DFT results

HSE06 hybrid DFT predicts that Cd₅SSe₅Zn (No. 156) (-3% equibiaxial strain in (0001)) (remark: doubtful: two programs disagree under PBEsol) has an E(ε) − E(0) of 14.66 meV per atom.

PET-OMat-S (machine-learned potential) predicts that FeMnNi₄Pd₂ (No. 123) ((001) in-plane biaxial strain of +1%, no out-of-plane cell relaxation) has an E(ε) − E(0) of 2.907 meV per atom and a mean in-plane stress (negative in compression) of 3.611 GPa.

EAM (force field) predicts that Ti2WAl2 (C2/m) (+2.4% biaxial strain in the (001) plane) (remark: doubtful: it relaxed to a cell whose proportions differ from the given one's by over 8%) has an E(ε) − E(0) of 10.40 meV per atom and a mean in-plane stress (negative in compression) of 3.851 GPa.

MACE-MPA-0 (machine-learned potential) predicts that CdCu₂SnTe₄ (No. 121) (+1.2% equibiaxial strain in (110)) has an E(ε) − E(0) of 2.027 meV per atom and a mean in-plane stress (negative in compression) of 0.860 GPa.

GGA-PBEsol predicts that Mg5PdIn2 (I4/mmm) (-1% biaxial strain in the (001) plane) has an E(ε) − E(0) of 1.171 meV per atom and a mean in-plane stress (negative in compression) of -0.919 GPa.

PET-OMat-S (machine-learned potential) predicts that WTeO6 (P6/mmm) (+1.2% biaxial strain in the (11-20) plane) has an E(ε) − E(0) of 5.177 meV per atom and a mean in-plane stress (negative in compression) of 4.426 GPa.

r2SCAN-L predicts that TaAsP (P2/c) (-0.8% uniaxial strain along [010]) has an E(ε) − E(0) of 0.864 meV per atom and a longitudinal stress in uniaxial tension (+) or compression (−) of -1.871 GPa.

MACE-MPA-0+D3(BJ) (machine-learned potential) predicts that C₁₆H₁₀ZnN₄S₄ (No. 5) (+2% equibiaxial strain in (010)) has an E(ε) − E(0) of 0.518 meV per atom and a mean in-plane stress (negative in compression) of 0.298 GPa.